We ran r2SCAN on r2SCAN+rVV10 geometries on the adsorbed product of the step MoCl5 → MoCl4* + Cl* on Ru(0001) (clean surface) (adsorbed at a surface density of 0.99 × 10¹⁴ per cm²) (remark: the product may have lower forms) and found that its work function (WF) of the surface with the adsorbed species is 4.78 eV.